Simulation summary

the reaction Si3H8* → SiH3SiH2* + SiH3* on Si-terminated Mo3Si(110) precovered with 8.9 Si per nm², 1.35 nm² cell by RPBE//rev-vdW-DF2 → reverse activation barrier from the separately adsorbed products 2.10 eV, energy of the transition state relative to the gas-phase reactant 1.20 eV
the reaction H2O* + F* → HF* + OH* on Ru(0001) precovered with 11.8 F per nm², 1.02 nm² cell by optB88-vdW//rev-vdW-DF2 (remark: the same calculation in rev-vdW-DF2 missed its lab check on clean surfaces' barriers; an adsorbed state may be short-lived) → reverse activation barrier from the separately adsorbed products 0.54 eV